## C16H12CdN10S2 (space group P-1, #2), (001) slab, H-terminated, with CH, H, a half layer of C, a half layer of C, N, C and C beneath
r2SCAN+rVV10 results
surface energy σ: 0.17 J m⁻²

## Pb2Mn3O8 (space group C2/m, #12)
r2SCAN+U+rVV10 results
calculated minimum direct band gap: 1.42 eV
calculated Eg^SOC: 1.27 eV